## rhombohedral Ca2 Pd1 Pt2 Sr2 (space group R3m, No. 160)
r2SCAN+SOC results
N(E) within ~0.4 eV of E_F: 0.298 states/eV per atom
energy of mixing ΔE_mix (reference states: Ca4Pt2Pd and Sr4Pt2Pd, both in space group R-3m): 23.69 meV per atom

## cubic ordered Hf0.5Zr0.5Cr2 (space group F-43m, No. 216), neutral point defect V_{Hf}, 24-atom cell
GGA-PBEsol results
N(E) within ~0.4 eV of E_F: 1.123 states/eV per atom

## cubic Cu4 O8 Pd1 (space group F-43m, No. 216)
GGA-PBEsol results
N(E) within ~0.4 eV of E_F: 0.731 states/eV per atom
spin polarisation in the vicinity of the Fermi level: 32.05 %
elastic stiffness c11: 112.2 GPa
elastic stiffness c12: 126.6 GPa
elastic stiffness c44: 27.30 GPa
frequency of the highest optical mode at Γ in the computed cell: 581.6 cm⁻¹

## trigonal Ti2 V5 W5 (space group P3m1, No. 156)
HISS results
N(E) within ~0.4 eV of E_F: 0.837 states/eV per atom

## tetragonal Al2 Cu1 Ni3 (space group P4/mmm, No. 123), neutral point defect V_{Ni} (next to 4 Al, 4 Cu and 6 Ni), 24-atom cell
HSE results
remark: doubtful: the average over energy may be far from the value at the Fermi level itself, and can even change the other way
N(E) within ~0.4 eV of E_F: 0.310 states/eV per atom

## Ca4InSnGe4 (space group P4/m)
MS-B86bl results
N(E) within ~0.4 eV of E_F: 0.404 states/eV per atom

## tetragonal ordered Ta0.5Nb0.5Mo3 (space group P4/mmm, No. 123), point defect Cr_{Nb}, 1 in 4
r²SCAN results
N(E) within ~0.4 eV of E_F: 0.485 states/eV per atom

## tetragonal Ge2 Ni2 Pt1 Rh1 (space group P4mm, No. 99)
MS2 results
N(E) within ~0.4 eV of E_F: 0.499 states/eV per atom

## rhombohedral Ba1 Li2 Mg2 Si2 (space group R-3m, No. 166)
GGA-PBEsol results
N(E) within ~0.4 eV of E_F: 0.188 states/eV per atom

## orthorhombic Ge1 Mg1 Yb1 (space group Pnma, No. 62)
LAK results
N(E) within ~0.4 eV of E_F: 0.092 states/eV per atom

## rhombohedral Hf2 Rh1 V3 (space group R-3m, No. 166), neutral vanadium antisite on the Hf site, 24-atom cell
optB88-vdW results
N(E) within ~0.4 eV of E_F: 0.987 states/eV per atom

## cubic Mo1 Ru1 Ta1 Ti1 (space group F-43m, No. 216)
rMS-RPBEl results
N(E) within ~0.4 eV of E_F: 0.670 states/eV per atom